DFT results

* amorphous ternary oxide containing indium and gallium in a mole ratio of 2 to 1, O atom (bonded to 4 In; 3.60 Å from the defect) at interstitial H (charge +1; as a hydroxyl; nearest metals In at 2.6 Å, In at 2.8 Å, In at 2.8 Å, Ga at 3.3 Å and In at 3.6 Å): HSE06 on r²SCAN geometries (remark: such values missed their lab check; a learned potential made the glass) electric quadrupole coupling constant C_Q of the O-17 nucleus 3.00 MHz
* amorphous ternary oxide containing indium and zinc in a mole ratio of 1 to 2, O atom (bonded to 2 In and 1 Zn; to 2 In and 2 Zn without the defect; 3.09 Å from the defect) at an O vacancy holding one H (charge -1; as H on metal; the missing O was bonded to 2 In and 2 Zn; nearest metals Zn at 1.9 Å, In at 2.1 Å, Zn at 2.4 Å, In at 2.5 Å and Zn at 2.9 Å): LAK on r²SCAN geometries (remark: such values missed their lab check; a learned potential made the glass; it may ionize in a larger cell; metals trap two of the electrons, and in HSE06 such forms are almost never as stable as charge +1; includes a lasting rearrangement of the glass; the sign means little, as η is near 1) electric quadrupole coupling constant C_Q of the O-17 nucleus -2.70 MHz
* amorphous In-Ga-Zn oxide (In:Ga:Zn = 1:2:1), O atom (neighbours Ga at 1.88 Å (which has 3 O), Zn at 1.89 Å (4 O), In at 2.12 Å (5 O); 3.48 Å from the defect) at an O vacancy holding one H (charge -1; as H on metal; the missing O was bonded to 1 In and 2 Ga; nearest metals Ga at 1.7 Å, Ga at 2.1 Å, Ga at 2.5 Å, In at 3.2 Å and In at 3.4 Å): LAK on r²SCAN geometries (remark: such values missed their lab check; a learned potential made the glass; metals trap two of the electrons, and in HSE06 such forms are almost never as stable as charge +1; includes a lasting rearrangement of the glass) electric quadrupole coupling constant C_Q of the O-17 nucleus 4.29 MHz, ηQ 0.33
* amorphous In-Ga-Zn oxide (In:Ga:Zn = 2:1:3), O atom (bonded to 2 In and 2 Zn at 1.95 to 2.16 Å), defect-free, quenched sample 4: LAK on r²SCAN geometries (remark: such values missed their lab check; a learned potential made the glass) electric quadrupole coupling constant C_Q of the O-17 nucleus -1.97 MHz